Calculations on InGa₃P₃Sb (space group No. 156) with DFT-PBEsol yield a density of 4.768 g/cm³, a mean distance to the nearest neighbour of 2.421 Å, a lattice constant a of 4.032 Å, a lattice constant c of 13.32 Å and a mean distance from the P site to its 4 nearest neighbours of 2.449 Å.
Calculations on Ca₂Ti₂O₅ (space group No. 123) with DFT-r2SCAN yield a density of 3.905 g/cm³, a mean distance to the nearest neighbour of 2.092 Å, a lattice constant a of 3.874 Å, a lattice constant c of 7.250 Å and a mean distance from the Ca site to its first shell of neighbours of 2.674 Å.
With r2SCAN+D3(BJ), we obtain for ZrTiSe₄ (space group No. 5) a density of 5.310 g/cm³, a mean distance to the nearest neighbour of 2.572 Å, a lattice constant a of 12.72 Å, a lattice constant b of 7.341 Å, a lattice constant c of 13.75 Å and a β of the conventional cell of 117.5 °.
Calculations on PbTa6C3Ge4 (space group R3m) with DFT-r2SCAN yield a density of 10.66 g/cm³, a mean distance to the nearest neighbour of 2.283 Å, a lattice constant a of 3.217 Å, a lattice constant c of 84.49 Å and a mean distance from the Ta site to its first shell of neighbours of 2.426 Å.
Calculations on CoPt₂Pd₃ (space group No. 155) with DFT-PBEsol yield a density of 14.95 g/cm³, a mean distance to the nearest neighbour of 2.705 Å, a lattice constant a of 4.694 Å, a lattice constant c of 13.42 Å and a mean distance from the Pt site to its 12 nearest neighbours of 2.721 Å.
With DFT-r2SCAN, we obtain for MoWSi4 (space group P4/nmm) a density of 8.095 g/cm³, a mean distance to the nearest neighbour of 2.586 Å, a lattice constant a of 3.209 Å, a lattice constant c of 15.62 Å and a mean distance from the Mo site to its 10 nearest neighbours of 2.610 Å.
Calculations on NaInSbH (space group P63mc) with DFT-HSE06 yield a density of 4.328 g/cm³, a mean distance to the nearest neighbour of 2.281 Å, a lattice constant a of 4.520 Å, a lattice constant c of 11.30 Å and a mean distance from the Sb site to its 3 nearest neighbours of 2.822 Å.
With DFT-r2SCAN, we obtain for TaW6Ru (space group P4/mmm) a density of 18.12 g/cm³, a mean distance to the nearest neighbour of 2.739 Å, a lattice constant a of 4.479 Å, a lattice constant c of 6.329 Å and a mean distance from the Ru site to its 8 nearest neighbours of 2.737 Å.
With DFT-r2SCAN, we obtain for zinc-blende SnGe a density of 5.521 g/cm³, a mean distance to the nearest neighbour of 2.654 Å, a lattice constant a of 6.129 Å and a shortest distance from Sn to another atom of 2.654 Å.
Calculations on Nb₇Cu (space group No. 139) with DFT-r2SCAN yield a density of 8.544 g/cm³, a mean distance to the nearest neighbour of 2.807 Å, a lattice constant a of 4.594 Å, a lattice constant c of 13.15 Å and a mean distance from the Nb site to its 8 nearest neighbours of 2.826 Å.
In experiments on Li2ZnGeS4 (α, orthorhombic), the density is 2.922 g/cm³ (X-ray density). With DFT-PBEsol, we obtain for Li₂ZnGeS₄ (space group No. 39) a density of 2.955 g/cm³, a mean distance to the nearest neighbour of 2.267 Å, a lattice constant a of 7.886 Å, a lattice constant b of 7.751 Å and a lattice constant c of 10.30 Å.
With DFT-PBEsol, we obtain for Fe₄Pt (space group No. 87) a density of 11.48 g/cm³, a mean distance to the nearest neighbour of 2.476 Å, a lattice constant a of 6.521 Å, a lattice constant c of 2.848 Å and a mean distance from the Pt site to its 14 nearest neighbours of 2.694 Å.
When TaTe2 (phase not stated) is measured, the density is 9.4 g/cm³ (monoclinic). With r2SCAN+rVV10, we obtain for tantalum ditelluride (TaTe₂) (space group No. 205) a density of 9.066 g/cm³, a mean distance to the nearest neighbour of 2.808 Å, a lattice constant a of 6.837 Å and a shortest distance from Ta to another atom of 2.808 Å.
With DFT-r2SCAN, we obtain for CdZn7 (space group Fm-3m) (remark: doubtful) a density of 7.672 g/cm³.
With DFT-PBEsol, we obtain for Lu3TiO (space group Pm-3m) a density of 10.06 g/cm³, a mean distance to the nearest neighbour of 2.489 Å, a lattice constant a of 4.598 Å and a mean distance from the Lu site to its 2 nearest neighbours of 2.299 Å.
With DFT-r2SCAN, we obtain for Ti₅Pb (space group No. 65) a density of 6.786 g/cm³, a mean distance to the nearest neighbour of 2.852 Å, a lattice constant a of 4.097 Å, a lattice constant b of 13.23 Å, a lattice constant c of 4.033 Å and a mean distance from the Pb site to its 12 nearest neighbours of 3.008 Å.